Computed values

| Formula | System | Theory | Remark | lg of the substrate-to-substrate uptake rate ratio, Mo(110) divided by Si3N4, T = 150 °C | lg of the substrate-to-substrate uptake rate ratio, Mo(110) divided by Si3N4, T = 250 °C | lg of the substrate-to-substrate uptake rate ratio, Mo(110) divided by Si3N4, T = 350 °C |
|---|---|---|---|---|---|---|
| bare Mo(110) versus amorphous Si3N4 with 4.3 NH2 and 4.3 NH per nm² | initial uptake of Mo(CO)6 after the inhibitor ethanol (100 Pa; a layer with a one-molecule gap in each cell wherever it stays), precursor at 10 Pa | transition-state theory on rev-vdW-DF2//r²SCAN+rVV10 (no better than guessing on published processes) | this method missed its lab check on sticking probabilities; first steps on ideal surfaces, not a film's selectivity; one patch of a glass that a learned potential made; the slab has a lower form; this approach missed its lab check on selectivity; uptake on Mo(110) is rough; uptake on Si3N4 is rough | 13.2 | 11.5 | 10.3 |